gas-phase dissociation SeCl(NMe2) → Se(NMe2) + Cl
functional: CCSD(T)//ωB97X-D3(BJ)
remark: not checked against measurements
bond dissociation energy at 0 K: 2.55 eV

amorphous multicomponent oxide with In, Ga and Zn cations in a mole ratio of 3:2:1, In atom (bonded to 5 O; 2.85 Å from the defect) at an O vacancy holding one H (charge -1; as H on metal; the missing O was bonded to 3 In and 1 Ga; nearest metals Ga at 2.0 Å, In at 2.3 Å, In at 2.3 Å, In at 2.8 Å and Zn at 3.5 Å)
functional: r²SCAN
remark: such values missed their lab check, which had only other elements; a learned potential made the glass; it may ionize in a larger cell; metals trap two of the electrons, and in HSE06 such forms are almost never as stable as charge +1; includes a lasting rearrangement of the glass
quadrupole coupling C_Q of ¹¹⁵In: 239 MHz
field-gradient asymmetry η: 0.53

PtSi (space group Pnma), Co on Pt's site
functional: RPBE + defect scattering theory
remark: not checked against measurements; the crystal distorts easily, so it may depend on the cell; spin-orbit coupling would change it
residual resistivity in the dilute limit (averaged over directions): 1.25 μΩ cm per at.%

amorphous multicomponent oxide with In, Ga and Zn cations in a mole ratio of 5:1:6, O atom (neighbours Ga at 1.85 Å (which has 4 O), Zn at 2.03 Å (4 O), In at 2.13 Å (5 O); 3.26 Å from the defect) at an O vacancy (charge +2; the missing O was bonded to 3 In; nearest metals In at 2.3 Å, In at 2.5 Å, In at 3.0 Å, In at 3.2 Å and In at 3.3 Å), 1 eV broadening, energy scale calibrated to ZnO's measured peak
functional: r²SCAN with half a core hole
remark: not checked against measurements; a learned potential made the glass; includes a lasting rearrangement of the glass
peak cross-section of the O K-edge absorption (1st of 3 peaks): 0.98 Mb
peak cross-section of the O K-edge absorption (2nd of 3 peaks): 1.03 Mb
peak cross-section of the O K-edge absorption (3rd of 3 peaks): 0.43 Mb

bulk InAs (F-43m) in which 1.56% of the arsenic sites are occupied by sulfur (impurity density 2.8×10²⁰ cm⁻³), periodic array of neutral dopants, at the undoped r2SCAN+rVV10 lattice, site symmetry -43m
functional: r²SCAN
remark: not checked against measurements
mean nearest-neighbor distance of S: 2.664 Å
displacement of S from the lattice site: 0.00 Å
mean nearest-neighbor distance of the replaced atom in the undoped host: 2.634 Å

Si(100)-(2×1), with one F on each dimer atom, etch step (*Si)2(*SiF)Si• + Cl2(g) → (*Si)2(*SiF)SiCl + Cl(g) (the dangling bond taking Cl from Cl2), 1.18 nm² cell
functional: HSE06-D3(BJ)//r²SCAN+rVV10
remark: not checked against measurements; other bonds change too; without the halogen atom's spin-orbit coupling
reaction energy (from the separated reactants to the separated products): -1.56 eV

amorphous SiO2 surface with OH at an areal density of 4.1 nm⁻², C atom (in a molecule with no bond to the surface; bonded to H, 2 C and Ru; one of 4 alike) of intact adsorbed tricarbonyl(1,3-cyclohexadiene)ruthenium, coverage 0.69 per nm²
functional: PBEsol ΔSCF on r²SCAN+rVV10 geometries
remark: not checked against measurements; one small patch, and a learned potential made the glass; the surface is metastable, as it has a lower form
core-level C 1s binding-energy shift (relative to C bonded to H, 2 C and Ru in gaseous Ru(chd)(CO)3, 1.43, 1.51 and 2.22 Å from its heavy neighbours): -0.39 eV

a single W adatom on Pd(111)
functional: GGA-PBEsol
distance to the nearest Pd atom (at its lowest site): 2.26 Å
height above the clean surface's outermost atom (at its lowest site): 1.44 Å
Bader charge (at its lowest site): 0.90 e
magnitude of its Hirshfeld spin moment (at its lowest site): 0.00 μB
energy in the hcp hollow less that in the fcc hollow: 0.008 eV

solid Hf(C5Me5)(BH4)2Cl, molecular crystal, space group P21/c, 4 formula units per primitive cell, hypothetical packing copied from the Zr analogue
functional: r²SCAN+rVV10//rev-vdW-DF2
remark: the same calculation in rev-vdW-DF2 missed its lab check on differences between like compounds
static sublimation energy (no vibrations): 107.7 kJ/mol
sublimation enthalpy at 298 K (estimated as the static energy minus 2RT): 102.7 kJ/mol

interstitial Na atom in low-density a-SiO2, mean over cells' lowest sites
functional: DD-PBE0 on r²SCAN geometries
remark: not checked against measurements; the glass is a bond-switching model; charge or spin leaves the guest in some cells
transition level above valence band (+1/0): 9.01 eV

Fe adatom on suspended single-layer 1H-MoS2 with a single Nb_Mo substitution
functional: RPBE on r²SCAN+rVV10 geometries
remark: the same calculation in r2SCAN+rVV10 missed its lab check; the path crosses beside the opening
energy relative to the free atom (at the transition state for passing through): -0.04 eV
energy relative to an adatom on the pristine sheet (at the transition state for passing through): 1.53 eV

clean silicon (001) 2×1 surface with one antimony atom just beneath the site, reaction AsH3(g) → AsH2* + H* (dissociative adsorption) at the two atoms of one dimer (bare Si and bare Si), 2.36 nm² cell
functional: transition-state theory on r²SCAN+rVV10
remark: this method missed its lab check on barriers; its electronic state is in doubt
log10 of the rate constant of crossing the barrier in s⁻¹ (from the adsorbed state, 400 °C): 8.1
log10 of the rate constant of crossing the barrier in s⁻¹ (from the adsorbed state, 600 °C): 9.2
log10 of the rate constant of crossing the barrier in s⁻¹ (from the adsorbed state, 800 °C): 9.9
log10 of the rate constant of crossing the barrier in s⁻¹ (from the adsorbed state, 1000 °C): 10.4

O vacancy decorated with 2 H near the interface of amorphous SiO2 on amorphous InGaZnO4 (model no. 2), 1.8 Å into the amorphous SiO2 from interface 2
functional: TASK
remark: one site in one model; shallow levels aren't counted; the passivant doesn't stay bonded at the defect; its depth differs with its charge
stable charge with the Fermi level at the VBM of amorphous InGaZnO4: 4 e
stable charge with the Fermi level at the CBM of amorphous InGaZnO4: 0.00 e

an O vacancy in amorphous In-Ga-Zn oxide (In:Ga:Zn = 2:1:1), 171-atom sample no. 1, Fermi level at the conduction band minimum, against ½O2
functional: HISS
remark: a learned potential made the glass; not checked against measurements; corrected for the glass's own relaxation
formation energy at the most stable site (charge +2): 3.19 eV

amorphous oxide of In and Zn in the atomic ratio 1:1, defect-free
functional: LAK ΔSCF on r²SCAN geometries
remark: such values missed their lab check; a learned potential made the glass
change in the mean binding-energy difference O 1s less Zn 2p (relative to crystalline ZnO, highest of 4 quenched samples): -0.44 eV
scatter (1σ) of the change in the mean binding-energy difference O 1s less Zn 2p (over 4 quenched samples): 0.06 eV

the gas-phase reaction PtF5 → PtF4 + F
functional: r²SCAN-D4//PBE0-D3(BJ)
remark: not checked against measurements; spin-orbit coupling is treated only roughly
bond dissociation enthalpy at 298 K: 153.7 kJ/mol

gas-phase dissociative ionization e⁻ + ZrCpBr3 → ZrBr3⁺ + Cp + 2 e⁻
functional: PBE0-D3(BJ)//ωB97X-D3(BJ)
remark: not checked against measurements
thermochemical threshold energy at 0 K: 11.83 eV

polar Pca2₁ HfO2 containing Lu on 6.25% of cation sites together with compensating O-site vacancies on 1.56% of O sites, stress-free, one quasi-random Hf30Lu2O63 cell, uniform polarization reversal with the polar and spacer layers swapping roles
functional: GGA-PBEsol
remark: the same calculation in r2SCAN+rVV10 missed its lab check; another path to the same state is lower; real films switch at far lower fields
intrinsic coercive field from the path's steepest slope (forward): 17.0 MV/cm
intrinsic coercive field from the path's steepest slope (backward): 14.8 MV/cm

monoclinic HfO2 (space group P21/c), Al on Hf's site, charge +1
functional: r²SCAN
distance from Al to O (the 4th nearest O): 1.92 Å
stretching force constant between Al and O (the 4th nearest O): 3.1 eV/Å²
distance from Al to O (the 5th nearest O): 1.99 Å
stretching force constant between Al and O (the 5th nearest O): 0.0 eV/Å²
distance from Al to O (the 6th nearest O): 2.42 Å
stretching force constant between Al and O (the 6th nearest O): -3.7 eV/Å²

fluorinated α-Al2O3 (0001) surface with an F coverage of 15.3 nm⁻², reaction Al* + 3 F* + CF3COOH(g) → Al vacancy + AlF2(CF3COO)(g) + HF(g) at a top Al atom (originally bonded to 3 O and 3 F), 1.37 nm² cell
functional: r²SCAN+rVV10
remark: this method missed its lab check on which materials etch
overall reaction energy per atom removed: 4.62 eV

adsorbate-free Mo(110), surface Mo atom (bonded to 10 Mo, and to 2 C of the adsorbate; 0.1 Å above the adsorbate-free surface's top heavy atom; one of 3 alike) beside the adsorbed product of the step RuCp2 → Ru(C5H5)* + C5H5*, coverage 0.89 per nm²
functional: r²SCAN+rVV10
remark: the product may have lower forms
shortest bond length Mo-Mo: 2.70 Å
longest bond length Mo-Mo: 3.25 Å
shortest bond length Mo-C (to the adsorbate): 2.39 Å
longest bond length Mo-C (to the adsorbate): 2.56 Å

a shorted capacitor of polar (Pca21) Hf0.5Zr0.5O2 (111) between Ir(111) electrodes, 8 cation planes thick, ordered alloy, fcc Ir strained to fit the film, abrupt single-domain model, polarization counted from cubic fluorite
functional: TASK on r²SCAN+rVV10 geometries
remark: the same calculation in HSE06 missed its lab check
electron barrier (interface that the polarization points away from): 2.58 eV
electron barrier (interface that the polarization points toward): 2.72 eV
hole barrier (interface that the polarization points away from): 2.73 eV
hole barrier (interface that the polarization points toward): 2.59 eV

tungstenite (WS2) (space group P6_3/mmc, #194), H interstitial defect, 2H polytype, at the measured lattice, charge 0, Cs symmetry
functional: r²SCAN
bond length H-S (at the defect): 1.427 Å
net spin moment: 1 μB

bare Au(111) substrate, ordered monolayer of the phosphonic acid C12H27O3P (R-PO(OH)2 → RPO3* + H2, R = dodecyl), 3.43 molecules per nm², 1 per cell
functional: rev-vdW-DF2
remark: this kind of calculation missed its lab check; such tilts were far too large; without the herringbone reconstruction
tilt of the tails from the surface normal: 50 degrees